Calculated properties

formula & system & theory & remark & result \\
\hline
TS1 for W–O cleavage by H₃PO₄ in the WO₃ cluster model WO₂(OH)-OWO₂OH in aqueous solution & 3 further explicit waters, etchant at 1 mol/L, a path on which the metal first binds the new group; at this point: W-O forms & B3LYP-D4/C-PCM & - & W(central)–O(leaving) bond length 1.834 Å; magnitude of the imaginary vibrational frequency 58 1/cm; bond-forming W–O distance 3.028 Å; angle between the incoming and leaving groups at the reaction center 79 ° \\
second intermediate in the aqueous cleavage of the W-O bond of WO2(OH)-OWO2OH (a cluster model of WO3) by H2O2 (keeping its O-O bond) & 3 further explicit waters, etchant at 1 mol/L, a path on which the metal first binds the new group; at this point: with the bond whole and a new group other than water on the metal & B3LYP-D4/C-PCM & - & W(central)–O(leaving) bond length 2.451 Å \\
gaseous WOBr⁻ & triplet, anion of: bromooxotungsten & ωB97X-D3(BJ) & a ground state's spin is unsure & W–O separation 1.714 Å; W–Br separation 2.541 Å; Br–W–O interatomic angle 157 ° \\
gaseous W(O)Me4 & - & PBE0-D3(BJ) & - & R(W-O), central atom-ligand 1.687 Å; shortest W-C distance, centre to ligand 2.129 Å; longest W-C bond length, centre to ligand 2.170 Å; q(W) of the central atom, IAO 1.76 e; Bader charge of the central W atom 2.45 e \\